DFT results

MgHgTe₂ [R3m] by the study of doping limits (r2SCAN+rVV10, against HSE06's band edges) -> n-type pinning energy below the CBM -0.29 eV, p-type Fermi level limit above Ev 0.04 eV, larger of the doping-limit offsets EC − E_lim(n) and E_lim(p) − EV 0.04 eV